DFT results

Ru₂PtCuAl₂ (100) surface (space group Cmmm, #65), slab thickness = 8.3 Å | PBEsol | work function φ: 4.92 eV
NbSnSe4 (space group C2/m), sheet, 1 layer | rev-vdW-DF2 (remark: doubtful) | work function φ: 5.57 eV
NbIr (001) surface (space group P2₁/m, #11), slab thickness = 19.5 Å | r2SCAN | work function φ: 3.99 eV
CaMg5Sn6 (space group C2/m), (010) surface, 21.5 Å film | HSE06 | work function φ: 3.82 eV
PdNi₂B (001) surface (space group Cmcm, #63), slab thickness = 10.0 Å | optB88-vdW | work function φ: 4.01 eV
RhCu₅ (101) surface (space group P4/mmm, #123), slab thickness = 10.0 Å | r2SCAN | work function φ: 4.60 eV
Ba₂Cd (110) surface (space group I4/mmm, #139), slab thickness = 14.8 Å | HISS | work function φ: 2.53 eV
Nb5Ni, (010) film, about 13 Å thick ({110} on the underlying cubic axes), with Ta for the outermost Nb | r2SCAN | work function φ: 4.67 eV